Computed values

AlGa2B3N2P4 [Cm], biaxially strained by +0.75% in the (001) plane
functional: PET-OMAD-S (machine-learned potential)
lowest optical phonon at the zone centre (negative if imaginary): 93.12 cm⁻¹

Hf2SSeTe2 [Pm]
functional: LDA+SOC
density of states within about 0.2 eV of the Fermi level: 0.178 states/eV per atom

ScPtNi2 [P4/mmm], at 10 GPa
functional: r²SCAN
calculated band gap: 0.00 eV

B19 PdTi
functional: HSE06
remark: without LO-TO splitting
top optical phonon: 245 cm-1

anhydrite (CaSO4) [Cmcm], uniaxially strained by +0.8% along [100]
functional: PET-OMat-S (machine-learned potential)
mean lattice thermal conductivity at 300 K: 4.383 W/(m K)
mean lattice thermal conductivity at 300 K with a single isotope of each element: 4.415 W/(m K)
measured: unstrained CaSO4 (Cmcm): thermal conductivity 5.2 W/(m K) (273 K)

Ga2Te5 [I4/m], +3.6% shear strain between [001] and [110]
functional: r²SCAN
remark: without LO-TO splitting
top optical phonon: 233 cm-1

SnZn2 [Fm-3m]
functional: LDA
density of states within about 0.2 eV of the Fermi level: 0.262 states/eV per atom
mean Fermi velocity: 11.52 10⁵ m/s
elastic constant C11: 60.90 GPa
elastic constant C12: 64.49 GPa
elastic constant C44: 1.34 GPa

SrBaRb2I6 [R3]
functional: MACE-MPA-0 (machine-learned potential)
shear modulus (Hill average): 3.87 GPa
Young's modulus (Hill average): 10.61 GPa
elastic constant C11: 20.18 GPa
elastic constant C12: 12.17 GPa
elastic constant C13: 11.83 GPa
elastic constant C33: 14.64 GPa